Calculated properties

Within PBEsol, HfZr3Zn2N2 (space group #8) is found to have a bulk modulus of 136 GPa.
RbLiHgTe2 (space group Cmme) was studied in PBEsol, where its bulk modulus equals 16 GPa.
Zr4SiGe7 (space group #8) was studied in PET-MAD-S 1.6 (machine-learned potential), where its bulk modulus equals 105 GPa.
Hf3CN2 (space group #189) was studied in PET-OMAD-S (machine-learned potential), where its bulk modulus equals 234 GPa.